Relaxed structures from a DFT study of an ordered monolayer of the carboxylic acid C12H22O2 (R-COOH → RCOO* + ½ H2, R = undec-10-enyl) on bare Ir(111)

They can include metastable forms, forms that only their symmetry keeps from distorting, and reference structures, such as a clean host or a free molecule. Many lattices were held, and may come from another functional. Learned potentials proposed many of the starting structures, and made any amorphous part.

A slab (12 C, 21 H, 12 Ir and 2 O atoms), relaxed in rev-vdW-DF2 with the first 6 atoms held:
47
Lattice="-4.0664 -2.3477 0 0 -4.6954 0 0 0 42" pbc="T T F"
Ir -2.711 -3.13 1
Ir 0 -3.13 1
Ir -1.355 -0.783 1
Ir -1.355 -3.913 3.213
Ir -2.711 -1.565 3.213
Ir 0 -1.565 3.213
Ir -2.71 -4.708 5.449
Ir -4.06 -2.351 5.418
Ir -1.344 -2.342 5.45
Ir -2.712 -3.13 7.572
Ir -1.355 -5.471 7.666
Ir -0.006 -3.135 7.668
O -1.2 -5.322 9.767
O -0.056 -3.345 9.769
C -0.539 -4.387 10.331
C -0.214 -4.558 11.796
H -3.276 -2.681 11.804
H -1.339 -1.673 12.063
H -0.085 -3.56 12.244
H -2.17 -4.922 12.642
C -1.182 -0.722 12.598
H -3.742 -3.831 13.942
C -0.661 -0.982 14.01
H -1.79 -2.791 14.378
H -0.469 -4.714 14.519
C -1.589 -1.825 14.878
H -2.57 -6.015 14.965
H -0.042 -2.586 16.181
C -1.022 -2.079 16.273
H -2.145 -3.879 16.702
H -0.809 -1.109 16.762
C -1.931 -2.904 17.178
H -2.909 -2.394 17.274
H -0.37 -3.655 18.474
C -1.339 -3.129 18.568
H -1.104 -2.149 19.027
H -2.483 -4.901 19.057
C -2.253 -3.915 19.504
H -3.223 -3.39 19.594
H -0.706 -4.672 20.808
C -1.656 -4.109 20.905
H -1.396 -3.128 21.339
H -2.822 -5.877 21.536
C -2.572 -4.849 21.83
C -3.109 -4.344 22.944
H -2.887 -3.323 23.271
H -3.786 -4.927 23.572

A slab (12 C, 21 H, 12 Ir and 2 O atoms), relaxed in rev-vdW-DF2 with the first 6 atoms held:
47
Lattice="-4.0664 -2.3477 0 0 -4.6954 0 0 0 42" pbc="T T F"
Ir -2.711 -3.13 1
Ir 0 -3.13 1
Ir -1.355 -0.783 1
Ir -1.355 -3.913 3.213
Ir -2.711 -1.565 3.213
Ir 0 -1.565 3.213
Ir -2.714 -4.687 5.449
Ir -4.064 -2.352 5.419
Ir -1.347 -2.36 5.451
Ir -1.345 -0.78 7.573
Ir -4.051 -5.483 7.663
Ir -2.702 -3.127 7.669
O -3.963 -5.668 9.754
O -2.821 -2.953 9.781
C -3.42 -6.668 10.337
C -3.499 -6.651 11.844
H -2.321 -4.847 11.941
H -0.412 -3.875 12.106
H -3.459 -2.99 12.221
H -1.426 -1.618 12.38
C -2.399 -5.802 12.49
C -2.724 -5.546 13.963
H -3.711 -5.046 14.019
H -1.559 -3.741 14.204
H -2.852 -1.818 14.485
C -1.713 -4.702 14.73
H -0.73 -0.513 14.738
H -3.15 -3.916 16.137
C -2.167 -4.426 16.164
H -1.01 -2.626 16.469
H -2.345 -5.388 16.683
H -0.216 -4.1 17.033
C -1.196 -3.587 16.986
C -1.699 -3.318 18.404
H -2.672 -2.79 18.354
H -0.521 -1.54 18.781
H -1.908 -4.282 18.906
H -3.829 -5.39 19.317
C -0.732 -2.512 19.265
H -2.198 -1.703 20.631
C -1.255 -2.282 20.691
H -1.51 -3.251 21.152
H -0.022 -0.531 21.235
C -0.282 -1.547 21.559
C -3.773 -4.391 22.657
H -4.002 -5.401 23.015
H -3.054 -3.813 23.242

A slab (12 C, 21 H, 12 Ir and 2 O atoms), relaxed in rev-vdW-DF2 with the first 6 atoms held:
47
Lattice="-4.0664 -2.3477 0 0 -4.6954 0 0 0 42" pbc="T T F"
Ir -2.711 -3.13 1
Ir 0 -3.13 1
Ir -1.355 -0.783 1
Ir -1.355 -3.913 3.213
Ir -2.711 -1.565 3.213
Ir 0 -1.565 3.213
Ir -2.713 -4.686 5.449
Ir -4.062 -2.351 5.42
Ir -1.347 -2.36 5.45
Ir -1.343 -0.779 7.574
Ir -4.052 -5.486 7.662
Ir -2.703 -3.128 7.67
O -3.926 -5.644 9.751
O -2.777 -2.924 9.786
C -3.328 -6.611 10.338
C -3.286 -6.509 11.846
H -1.143 -1.986 11.958
H -3.407 -5.443 12.089
H -0.117 -4.675 12.242
H -1.995 -3.459 12.418
C -2.025 -2.358 12.509
H -2.025 -5.513 14.014
C -1.97 -1.923 13.974
H -3.892 -4.379 14.223
H -2.875 -2.283 14.499
H -0.687 -3.475 14.771
C -0.737 -2.37 14.75
H -0.771 -0.719 16.141
C -0.727 -1.825 16.178
H -2.657 -4.274 16.494
H -1.65 -2.142 16.699
C -3.584 -4.59 17.008
H -3.539 -5.695 17.061
C -3.609 -4.015 18.423
H -3.637 -2.909 18.37
H -1.482 -4.15 18.809
H -0.485 -1.966 18.921
H -2.411 -5.555 19.347
C -2.432 -4.45 19.291
H -2.466 -2.768 20.646
C -2.498 -3.874 20.713
H -3.466 -4.134 21.174
H -0.366 -4.063 21.26
C -1.377 -4.342 21.587
C -1.521 -5.076 22.693
H -2.511 -5.376 23.053
H -0.662 -0.709 23.283

A slab (24 C, 42 H, 28 Ir and 4 O atoms), relaxed in rev-vdW-DF2 with the first 14 atoms held:
98
Lattice="-9.4882 -2.3477 0 0 -4.6954 0 0 0 42" pbc="T T F"
Ir -6.777 -5.478 1
Ir -4.066 -5.478 1
Ir -8.133 -3.13 1
Ir -5.422 -3.13 1
Ir -2.711 -3.13 1
Ir 0 -3.13 1
Ir -1.355 -0.783 1
Ir -8.133 -6.261 3.213
Ir -6.777 -3.913 3.213
Ir -4.066 -3.913 3.213
Ir -1.355 -3.913 3.213
Ir -5.422 -1.565 3.213
Ir -2.711 -1.565 3.213
Ir 0 -1.565 3.213
Ir -5.425 -4.692 5.425
Ir -0.001 -4.69 5.417
Ir -6.776 -2.34 5.422
Ir -1.355 -2.344 5.421
Ir -8.132 -4.707 5.461
Ir -2.729 -4.696 5.454
Ir -4.052 -2.346 5.455
Ir -8.132 -3.134 7.598
Ir -5.439 -3.135 7.579
Ir -1.338 -0.788 7.573
Ir -9.486 -5.495 7.658
Ir -6.779 -5.491 7.675
Ir -4.078 -5.489 7.68
Ir -2.704 -3.141 7.662
O -0.2 -3.107 9.747
O -6.586 -5.454 9.782
O -4.303 -5.45 9.8
O -2.484 -3.064 9.753
C -1.338 -2.971 10.31
C -5.447 -5.409 10.365
H -0.167 -0.812 11.468
C -1.316 -2.623 11.776
C -5.49 -5.294 11.879
H -8.689 -4.554 11.93
H -4.283 -3.505 11.924
H -2.286 -2.163 12.017
H -6.472 -4.868 12.14
C -0.157 -1.694 12.137
H -3.391 -4.965 12.314
H -5.479 -1.626 12.294
H -1.253 -3.56 12.36
C -4.358 -4.456 12.481
H -8.577 -6.478 13.365
C -0.24 -1.258 13.594
H -1.214 -0.76 13.773
H -7.628 -3.179 13.881
C -4.564 -4.177 13.975
C -8.602 -2.671 14.026
H -3.396 -2.359 13.997
H -5.542 -3.679 14.121
H -0.245 -2.15 14.25
H -4.628 -5.132 14.533
H -2.486 -3.796 14.461
C -3.467 -3.297 14.581
H -7.595 -5.098 15.31
C -8.74 -2.232 15.482
H -0.232 -4.08 15.618
H -6.65 -1.801 15.826
C -7.629 -5.995 15.958
H -2.494 -1.121 15.969
H -8.773 -3.126 16.134
C -3.665 -2.94 16.057
H -4.641 -2.435 16.187
H -1.577 -2.543 16.463
C -2.553 -2.035 16.593
H -3.72 -3.863 16.666
H -6.633 -3.75 17.256
C -7.793 -5.569 17.415
H -8.77 -5.06 17.535
H -5.703 -5.151 17.788
C -6.681 -4.645 17.905
H -1.504 -4.539 17.948
H -7.846 -6.465 18.062
C -2.717 -1.636 18.059
H -3.673 -1.095 18.195
H -0.611 -1.287 18.43
C -1.573 -0.758 18.568
H -2.795 -2.545 18.685
H -5.602 -2.397 19.176
C -6.858 -4.205 19.365
H -7.84 -3.7 19.464
C -5.782 -3.268 19.822
H -6.895 -5.088 20.028
C -1.722 -5.058 20.045
H -0.444 -3.252 19.974
H -2.684 -4.522 20.165
C -0.594 -4.194 20.522
H -1.785 -1.271 20.672
C -5.042 -3.414 20.925
H -4.276 -2.685 21.202
C -9.253 -6.843 21.525
H -5.18 -4.267 21.597
H -8.437 -6.179 21.819
H -9.362 -3.078 22.091

A slab (24 C, 42 H, 28 Ir and 4 O atoms), relaxed in rev-vdW-DF2 with the first 14 atoms held:
98
Lattice="-5.4218 -4.6954 0 1.3555 -7.0432 0 0 0 42" pbc="T T F"
Ir -4.066 -10.174 1
Ir -2.711 -7.826 1
Ir 0 -7.826 1
Ir -4.066 -5.478 1
Ir -1.355 -5.478 1
Ir -2.711 -3.13 1
Ir 0 -3.13 1
Ir -4.066 -8.608 3.213
Ir -1.355 -8.608 3.213
Ir -2.711 -6.261 3.213
Ir 0 -6.261 3.213
Ir -4.066 -3.913 3.213
Ir -1.355 -3.913 3.213
Ir 0 -1.565 3.213
Ir -2.711 -9.371 5.438
Ir -4.063 -7.058 5.445
Ir 1.35 -7.044 5.417
Ir -2.702 -4.702 5.412
Ir -1.351 -2.35 5.429
Ir -1.346 -7.049 5.454
Ir -0.013 -4.694 5.457
Ir -4.047 -10.179 7.603
Ir 0.029 -7.841 7.636
Ir -4.062 -5.447 7.575
Ir -2.743 -3.147 7.593
Ir -0.004 -3.14 7.645
Ir -2.711 -7.829 7.699
Ir -1.366 -5.475 7.668
O 0.156 -8.051 9.709
O -0.066 -2.989 9.727
O -2.618 -7.554 9.835
O -1.465 -5.587 9.767
C -0.569 -1.961 10.284
C -2.019 -6.563 10.379
H 0.915 -6.675 11.549
H -4.232 -4.968 11.477
C -0.346 -1.777 11.755
C -1.956 -6.526 11.905
C -5.196 -5.076 12.008
H -0.437 -4.999 12.083
H -2.075 -4.382 12.131
H 0.32 -2.575 12.116
H -1.313 -7.371 12.211
H -2.961 -6.775 12.288
H -1.312 -1.893 12.278
C -1.439 -5.207 12.498
H -3.83 -9.691 13.259
H -3.529 -3.244 13.28
C -5.028 -4.788 13.488
C -3.163 -10.421 13.756
H -4.347 -5.53 13.949
H 0.778 -7.28 13.999
C -1.388 -5.175 14.037
H 0.145 -3.653 14.195
H -1.497 -3.021 14.169
H -0.747 -5.995 14.41
H -2.393 -5.375 14.45
C -0.874 -3.834 14.584
H -1.521 -8.61 15.132
H -3.16 -7.961 15.07
C -3.072 -10.117 15.244
C -2.532 -8.728 15.566
H -4.073 -10.235 15.7
H -3.793 -3.836 15.733
H -4.723 -6.867 16.13
C -0.85 -3.682 16.111
H -0.932 -1.52 16.069
H -1.869 -3.825 16.516
C -0.319 -2.309 16.543
H -0.236 -4.48 16.569
H -2.57 -6.315 16.957
C -2.491 -8.471 17.069
H -0.936 -6.96 17.078
H -3.51 -8.597 17.48
C -1.965 -7.094 17.459
H -1.881 -9.254 17.558
H 0.983 -6.94 17.91
H -4.156 -5.23 17.939
C -0.277 -2.055 18.054
C -5.156 -5.357 18.391
H 0.34 -2.83 18.547
H -1.289 -2.168 18.485
H -2.019 -4.669 18.743
C -2.002 -6.868 18.974
H -3.031 -7.096 19.32
C -1.649 -5.472 19.394
H -3.807 -9.917 19.514
H -1.353 -7.6 19.486
C -5.081 -5.045 19.891
C -3.333 -10.664 20.164
H 0.697 -7.582 20.33
H -4.387 -5.732 20.407
C -0.981 -5.134 20.498
H -0.796 -4.088 20.753
C -2.503 -10.251 21.124
H -0.598 -5.881 21.199
H -2.29 -9.19 21.276
H -3.364 -3.913 21.797

A slab (24 C, 42 H, 28 Ir and 4 O atoms), relaxed in rev-vdW-DF2 with the first 14 atoms held:
98
Lattice="-9.4882 -2.3477 0 0 -4.6954 0 0 0 42" pbc="T T F"
Ir -6.777 -5.478 1
Ir -4.066 -5.478 1
Ir -8.133 -3.13 1
Ir -5.422 -3.13 1
Ir -2.711 -3.13 1
Ir 0 -3.13 1
Ir -1.355 -0.783 1
Ir -8.133 -6.261 3.213
Ir -6.777 -3.913 3.213
Ir -4.066 -3.913 3.213
Ir -1.355 -3.913 3.213
Ir -5.422 -1.565 3.213
Ir -2.711 -1.565 3.213
Ir 0 -1.565 3.213
Ir -8.136 -4.703 5.43
Ir -5.412 -4.703 5.421
Ir -2.705 -4.693 5.42
Ir -6.797 -2.361 5.427
Ir -4.065 -2.34 5.415
Ir -1.343 -2.343 5.447
Ir -0.003 -0.004 5.494
Ir -6.743 -5.492 7.58
Ir -5.424 -3.134 7.596
Ir -2.736 -3.129 7.572
Ir -9.483 -5.467 7.657
Ir -4.082 -5.48 7.658
Ir -8.106 -3.141 7.68
Ir -1.394 -0.771 7.666
O -9.302 -5.368 9.738
O -3.919 -5.447 9.762
O -8.09 -3.433 9.789
O -1.635 -0.772 9.772
C -8.596 -4.479 10.323
C -2.78 -0.773 10.339
H -7.243 -5.195 11.754
C -8.258 -4.746 11.777
H -4.026 -2.618 11.782
C -2.803 -0.832 11.847
H -9.331 -6.606 11.862
H -4.909 -5.866 12.25
H -2.878 -4.493 12.231
H -1.825 -1.212 12.179
H -8.156 -3.783 12.303
C -3.947 -1.696 12.389
C -9.23 -5.695 12.476
H -0.749 -2.892 12.493
H -4.955 -3.849 13.772
H -7.835 -6.571 13.884
C -8.817 -6.057 13.904
C -3.737 -2.06 13.856
H -2.759 -2.569 13.964
H -0.5 -0.829 13.987
C -4.831 -2.962 14.425
H -5.801 -2.429 14.396
H -8.664 -5.138 14.505
H -3.659 -1.14 14.467
C -0.361 -4.607 14.59
H -1.344 -4.096 14.583
H -5.766 -5.201 15.777
H -3.567 -3.943 15.877
C -4.541 -3.416 15.854
H -8.54 -3.196 16.036
H -1.246 -2.095 16.025
C -0.02 -0.311 16.024
C -5.622 -4.324 16.439
H -6.589 -3.786 16.436
H -4.413 -2.53 16.505
H -9.36 -6.448 16.644
H -2.065 -0.657 16.637
C -1.097 -1.196 16.655
H -6.545 -1.886 17.783
H -4.351 -5.344 17.86
C -5.315 -4.8 17.858
H -9.326 -4.536 18.108
H -2.039 -3.401 18.067
C -0.792 -1.63 18.087
C -6.408 -5.698 18.436
H -7.373 -5.159 18.413
H -5.164 -3.926 18.519
C -1.894 -2.499 18.693
H -2.856 -1.953 18.658
H -0.632 -0.736 18.721
H -7.387 -3.283 19.791
C -6.128 -6.163 19.872
H -5.153 -1.995 19.893
C -1.611 -2.921 20.142
H -2.899 -4.721 20.171
H -0.649 -3.47 20.167
C -7.195 -2.383 20.391
H -6.026 -5.287 20.539
C -2.702 -3.781 20.705
H -1.479 -2.024 20.774
C -7.929 -2.175 21.488
C -3.453 -3.47 21.766
H -8.7 -2.882 21.804
H -7.78 -5.985 22.114
H -4.251 -4.127 22.12
H -3.293 -2.541 22.322

A slab (12 C, 21 H, 16 Ir and 2 O atoms), relaxed in rev-vdW-DF2 with the first 8 atoms held:
51
Lattice="-5.4218 0 0 0 -4.6954 0 0 0 42" pbc="T T F"
Ir -2.711 -3.13 1
Ir 0 -3.13 1
Ir -4.066 -0.783 1
Ir -1.355 -0.783 1
Ir -4.066 -3.913 3.213
Ir -1.355 -3.913 3.213
Ir -2.711 -1.565 3.213
Ir 0 -1.565 3.213
Ir -1.363 -2.35 5.421
Ir -4.063 -2.345 5.434
Ir -5.408 -0.007 5.43
Ir -2.716 -4.686 5.454
Ir -0.022 -3.137 7.586
Ir -1.326 -0.774 7.588
Ir -2.705 -3.116 7.654
Ir -4.068 -0.784 7.669
O -2.799 -2.949 9.747
O -3.994 -0.997 9.782
C -3.441 -2.009 10.334
H -5.181 -3.623 11.397
C -3.612 -2.176 11.821
H -0.354 -2.069 12.011
C -4.977 -2.823 12.134
H -2.803 -2.831 12.175
H -3.524 -1.196 12.319
H -1.317 -4.64 13.168
C -4.995 -3.416 13.544
H -4.238 -4.221 13.6
C -0.931 -3.974 13.966
H -1.657 -3.143 14.053
H -4.67 -2.651 14.277
H -2.695 -1.181 14.952
H -0.189 -0.899 15.192
C -0.884 -0.044 15.288
C -2.252 -0.549 15.748
H -2.938 -4.384 15.869
H -0.454 -4.088 16.074
H -4.017 -2.484 16.751
H -1.523 -2.211 16.932
C -2.199 -1.343 17.052
C -3.57 -1.827 17.523
H -4.255 -0.965 17.623
H -1.741 -0.72 17.846
H -5.333 -3.815 18.66
H -2.807 -3.427 18.753
C -3.509 -2.576 18.862
C -4.843 -3.083 19.317
H -3.08 -1.911 19.633
C -0.042 -2.701 20.436
H -1.018 -3.102 20.717
H -5.011 -1.972 21.115

A slab (12 C, 21 H, 16 Ir and 2 O atoms), relaxed in rev-vdW-DF2 with the first 8 atoms held:
51
Lattice="2.7109 4.6954 0 -2.7109 4.6954 0 0 0 42" pbc="T T F"
Ir 0 1.565 1
Ir -1.355 3.913 1
Ir 1.355 3.913 1
Ir 0 6.261 1
Ir 0 3.13 3.213
Ir -1.355 5.478 3.213
Ir 1.356 5.478 3.213
Ir 0 7.826 3.213
Ir -1.355 2.349 5.432
Ir 1.351 2.344 5.425
Ir -0.007 4.693 5.427
Ir -2.701 4.701 5.452
Ir 1.371 3.923 7.59
Ir -0.009 6.256 7.594
Ir 0.003 1.579 7.665
Ir -1.345 3.912 7.677
O -0.072 1.76 9.752
O -1.225 3.736 9.788
C -0.613 2.76 10.342
H 1.428 3.885 11.498
C -0.433 2.799 11.837
H -0.103 1.797 12.147
H -1.403 3.01 12.318
C 0.62 3.845 12.255
H 0.16 4.851 12.266
H -2.447 4.731 13.367
H -0.993 7.204 13.535
C 1.218 3.495 13.619
C 2.22 4.517 14.15
H 1.704 5.479 14.343
H 0.407 3.355 14.361
H -0.783 5.373 15.178
H 0.765 7.804 15.205
C 0.226 8.75 15.418
C -1.502 5.085 15.971
H 0.657 1.316 16.23
H 2.19 3.804 16.196
H -0.132 3.705 16.938
H 0.906 6.013 17.057
C -0.735 4.598 17.2
C 0.166 5.673 17.806
H -1.457 4.255 17.966
H -0.454 6.558 18.05
H 1.598 4.391 18.839
C 0.898 5.213 19.074
H 0.15 4.784 19.77
C 1.619 6.328 19.771
H 1.03 7.241 19.938
H -1.929 5.387 20.069
C 0.171 1.589 20.203
H 0.635 2.431 20.721

A slab (12 C, 21 H, 16 Ir and 2 O atoms), relaxed in rev-vdW-DF2 with the first 8 atoms held:
51
Lattice="-5.4218 0 0 0 -4.6954 0 0 0 42" pbc="T T F"
Ir -2.711 -3.13 1
Ir 0 -3.13 1
Ir -4.066 -0.783 1
Ir -1.355 -0.783 1
Ir -4.066 -3.913 3.213
Ir -1.355 -3.913 3.213
Ir -2.711 -1.565 3.213
Ir 0 -1.565 3.213
Ir -2.709 -4.69 5.424
Ir -0.001 -4.69 5.424
Ir -4.067 -2.349 5.429
Ir -1.355 -2.361 5.46
Ir -4.067 -0.792 7.577
Ir -1.356 -0.788 7.593
Ir -5.419 -3.141 7.671
Ir -2.715 -3.14 7.664
O -5.205 -3.246 9.78
O -2.922 -3.221 9.761
C -4.056 -3.358 10.332
H -2.31 -0.321 11.517
C -4.041 -3.757 11.794
H -4.834 -4.518 11.913
C -2.688 -4.294 12.264
H -1.949 -3.472 12.28
H -4.366 -2.889 12.399
H -0.961 -1.421 13.309
H -3.477 -1.123 13.58
C -2.764 -0.277 13.63
C -1.405 -0.79 14.106
H -0.716 -4.629 14.237
H -3.181 -4.275 14.384
H -5.052 -2.691 15.077
H -2.14 -2.464 15.264
C -1.468 -1.595 15.404
C -0.099 -2.082 15.876
H -4.852 -1.211 16.022
H -1.932 -0.98 16.201
H -3.734 -4.007 16.891
H -0.813 -3.775 17.027
C -0.155 -2.896 17.169
C -4.202 -3.354 17.653
H -3.537 -2.475 17.751
H -0.634 -2.283 17.958
H -4.878 -0.3 18.925
C -4.248 -4.09 18.998
H -2.109 -3.684 19.372
C -2.885 -4.446 19.519
H -4.753 -3.428 19.732
C -2.565 -0.884 20.148
H -3.305 -1.666 20.334
H -1.555 -1.061 20.528
